Computed values

According to RPA+ on r2SCAN's orbitals, Ca migration by the interstitial mechanism in TiO2 (rutile, charge +2) (remark: The test that the top is a first-order saddle didn't settle; this method missed its lab check) has a migration barrier along [0 0 1] of 1.33 eV.
At the r2SCAN level, Li_i diffusion in rutile stannic oxide [P42/mnm] (+1 charge state) shows a migration barrier along [0 0 1] of 0.13 eV and an upper bound on the 3D migration barrier of 2.11 eV.
According to HSE06, La_i diffusion in wurtzite gallium(III) nitride (+3 charge state) (remark: In r2SCAN a form with the displaced host atom further from the guest, or the host further rearranged, lies up to 0.8 eV below the lowest compact form; In earlier runs, with structures that HSE06 relaxed itself, its barrier was 0.84 eV, so r2SCAN's may not suit this or the later methods; this method missed its lab check) has an activation energy for migration in the (0 0 1) plane of 0.73 eV.
According to HSE06, As migration by the interstitial mechanism in C (diamond-cubic, charge +1, unpaired electrons: 2) (remark: If the spin changes on the way, to 0 unpaired electrons, the barrier in r2SCAN could be as low as 7.98 eV; If the spin changes on the way, to 0 unpaired electrons, the barrier in HSE06 could be as low as 7.86 eV) has a 3D migration barrier of 8.40 eV.
According to r2SCAN, migration of the O_N–V_N pair in zinc-blende boron nitride [F-43m] (+2 charge state) (remark: The guest and the vacancy have formal charges of one sign, so they may repel, and be kept together only by the definition) has a 3D migration barrier of 6.93 eV and a peak energy of the highest guest-atom jump of 5.76 eV.
At the r2SCAN level, Be_i diffusion in 4H-carborundum (+2 charge state) (remark: this method missed its lab check) shows an activation energy for migration in the (0 0 1) plane of 1.93 eV.
According to RPA+ on HSE06's orbitals, Fe_i diffusion in θ-aluminium oxide (+1 charge state, unpaired electrons: 3) (remark: this method missed its lab check) has a migration barrier along [0 1 0] of 0.24 eV.
At the RPA+ on r2SCAN's orbitals level, Ti migration by the vacancy mechanism in HfO2 (polar orthorhombic, on Hf's site, paired with a vacancy of Hf, charge -4) (remark: this method missed its lab check) shows a migration barrier along [0 0 1] of 2.50 eV.